DFT results

Q: What does PET-OMat-S (machine-learned potential) give for In₂NAs in No. 115?
A: The average volume per atom is 22.1 Å3/atom.

Q: What does PBEsol give for In₂Ga₃AlAs₆ in No. 8 (+1% [100] uniaxial strain)?
A: The lattice parameter a is 13.76 angstrom, the b-axis lattice constant is 4.098 angstrom, the c-axis lattice parameter is 11.61 angstrom, the crystal density is 5.142 g/cm^3, the average nearest-neighbor distance ⟨dNN⟩ is 2.484 angstrom and the shortest As–neighbor distance in the first coordination shell is 2.432 angstrom.

Q: What does CHGNet 0.3.0 (machine-learned potential) give for Li₂Zn₂PAs in No. 160?
A: The average volume per atom is 16.8 Å3/atom.

Q: What does PBEsol give for HfNb₂CN₂ in No. 156?
A: The average volume per atom is 11.0 Å3/atom.

Task: estimate the PBE result for Ba₂FeTaO₆ (barium iron tantalate) in No. 123.
Answer: DOS within ~0.2 eV of EF 0.259 states/eV per atom, spin polarisation in the vicinity of the Fermi level -45.07 % and maximum spin magnetic moment on a single atom 3.204 Bohr magnetons

Task: estimate the PBEsol result for Pb₂HfTiO₆ in No. 225 ((001) biaxial strain, ε = +2.25%).
Answer: theoretical VBM–CBM gap 2.18 eV

Q: What does r2SCAN give for AuCuSnBi in No. 156 ((11-20) biaxial strain, ε = +1%)?
A: The average volume per atom is 22.4 Å3/atom.

Q: What does PBE+D3(BJ) give for Ta₂Mo₂S₇Se in No. 156 (+1.5% biaxial (0001) strain at constant perpendicular cell length) (remark: doubtful)?
A: The DOS within ~0.4 eV of EF is 0.329 states/eV per atom.

Q: What does PBE+U give for GdMn₂Co₉Ni in No. 44?
A: The average volume per atom is 12.6 Å3/atom.

Task: estimate the PET-OMat-S (machine-learned potential) result for VTaC2 in I41/amd.
Answer: ΔHf -0.52 eV per atom

Q: What does PET-OMat-S (machine-learned potential) give for Co₂PtNi₂ in No. 160 (+2.4% biaxial (0001) strain at constant perpendicular cell length)?
A: The strain energy per atom is 20.73 meV atom⁻¹ and the mean in-plane stress σ∥ (positive = tensile) is 10.76 GPa.

Q: What does PBE give for LaNiBN in P4/nmm (+1.5% biaxial strain in the (100) plane)?
A: The DOS within ~0.2 eV of EF is 0.456 states/eV per atom, the strain energy per atom is 3.511 meV atom⁻¹ and the mean in-plane stress σ∥ (positive = tensile) is 2.986 GPa.